compound & space group & system & functional & remark & result \\
\hline
Al$_{11}$Co & P$\bar{3}$m1, #164 & Pt atom occupying a Co lattice site, sublattice concentration 1/4 & DFT (PBEsol) & - & density of states N(E) averaged over approximately E$_F$ ± 0.4 eV 0.469 states/eV per atom; near-E$_F$ spin polarization -8.77 %; max. atomic spin moment m$_s$ 0.602 μ_B \\
MoNbSSe$_3$ & Pmm2, #25 & neutral Nb vacancy defect (next to 6 Se), cell size N$_{atoms}$ = 24 & HISS & doubtful: the cell, or its vacuum, may be too small for this result & density of states N(E) averaged over approximately E$_F$ ± 0.4 eV 0.257 states/eV per atom \\
AlCuCa & I4/mmm, #139 & neutral Cu interstitial, cell size N$_{atoms}$ = 30 & r2SCAN+rVV10 & - & density of states N(E) averaged over approximately E$_F$ ± 0.4 eV 0.339 states/eV per atom \\
SnAu$_2$Mg & P4/mmm, #123 & In atom occupying an Au lattice site, sublattice concentration 1/16 & DFT-LDA & - & density of states N(E) averaged over approximately E$_F$ ± 0.4 eV 0.328 states/eV per atom \\
Sn$_4$IrRuCa$_2$ & Amm2, #38 & - & HSE03 & - & density of states N(E) averaged over approximately E$_F$ ± 0.4 eV 0.382 states/eV per atom \\
Zr5Ge3O & P63/mcm & neutral Zr vacancy (17-fold site), 36-atom cell & HSEsol & - & density of states N(E) averaged over approximately E$_F$ ± 0.4 eV 0.327 states/eV per atom \\
Ta$_4$Zr$_2$C$_5$Si & Pm, #6 & Nb atom occupying a Ta lattice site (6-fold site), sublattice concentration 1/8 & DFT (PBEsol) & - & density of states N(E) averaged over approximately E$_F$ ± 0.4 eV 0.308 states/eV per atom \\
B33 PtHf & Cmcm, #63 & - & optB88-vdW & - & density of states N(E) averaged over approximately E$_F$ ± 0.4 eV 0.488 states/eV per atom \\
CuAu$_2$ & I4/mmm, #139 & - & r2SCAN+SOC & - & density of states N(E) averaged over approximately E$_F$ ± 0.4 eV 0.279 states/eV per atom \\
WMoZr$_2$Si$_2$ & C2/m, #12 & - & DFT (PBEsol) & - & density of states N(E) averaged over approximately E$_F$ ± 0.4 eV 0.530 states/eV per atom; E$_{mix}$ (ref. ZrMoSi and ZrWSi, both I4/mmm) 0.128 meV per atom \\
Mo$_5$W$_4$Nb & P4/mmm, #123 & - & r2SCAN meta-GGA & - & density of states N(E) averaged over approximately E$_F$ ± 0.4 eV 0.490 states/eV per atom \\
KVF2Cl2 & P4/mmm & - & N12 & - & density of states N(E) averaged over approximately E$_F$ ± 0.4 eV 0.456 states/eV per atom; near-E$_F$ spin polarization 99.95 %; max. atomic spin moment m$_s$ 1.819 μ_B \\